Q: What does r2SCAN give for tetragonal F5 K1 O1 Rb2 Ti1 in No. 107?
A: The d_NN(Ti–O) is 1.70 Å, the d_NN(Ti–F) is 1.93 Å, the d_NN(K–F) is 2.51 Å and the d_NN(Rb–F) is 3.06 Å.

Task: estimate the r2SCAN result for Ag3Zr3S8 in R-3m.
Answer: Ag 4d electron count per atom (filled states) 9.7, occupied Ag 4d band centre relative to E_F -3.55 eV, Zr 4d electron count per atom (filled states) 2.6, S 3p electron count per atom (filled states) 4.7 and occupied S 3p band centre relative to E_F -3.03 eV

Q: What does r2SCAN give for Ag2ZnGa in Fm-3m?
A: The perceptual lightness L* is 88, the a* is 1, the yellowness (b*) is -2 and the C* value in CIELAB color space is 3.

Q: What does r2SCAN+rVV10 give for monoclinic Ca1 Se4 Th1 Tl2 in No. 10?
A: The Se 4p electron count per atom (filled states) is 4.7 and the occupied Se 4p band centre relative to the VBM is -2.25 eV.

Q: What does r2SCAN give for hexagonal Al1 Ce1 Pd1 in No. 189?
A: The magnetic moment per atom is 0.35 μB/atom.

Q: What does r2SCAN+rVV10 give for trigonal Br4 Cl3 Sc3 Se1 in No. 156?
A: The conduction-band density-of-states effective mass is 6.0 m_e, the CB effective density of states at room temperature is 3.7e+20 cm⁻³, the energy distance from the lowest conduction band to the next is 0.00 eV, the effective mass of holes is 2.4 m_e, the hole density-of-states effective mass is 5.5 m_e and the valence band effective density of states N_v at room temperature is 3.3e+20 cm⁻³.

Task: estimate the r2SCAN result for monoclinic Ga8 Ni3 Y3 in No. 12.
Answer: calculated bandgap 0.00 eV

Q: What does r2SCAN+rVV10 give for monoclinic C₁₆H₁₂N₂ in No. 14?
A: The conduction-band effective mass is 3.40 m_e.

Task: estimate the r2SCAN result for rhombohedral N6 Sc8 Zr1 in No. 148.
Answer: stiffness coefficient c15 -12.2 GPa

Task: estimate the r2SCAN+rVV10 result for tetragonal Ba3 Br8 Pb1 in No. 139.
Answer: volume 36.2 Å3/atom

Task: estimate the r2SCAN+rVV10 result for zincblende MnTe.
Answer: calculated bandgap 1.95 eV
As measured, MnTe (zincblende, F-43m) has a band gap of 3.2 eV (film).

Task: estimate the r2SCAN+rVV10 result for FrRb2As in Cmcm.
Answer: Im ε_inter at ħω = 3 eV 4.5 and Im ε_inter at ħω = 5 eV 2.6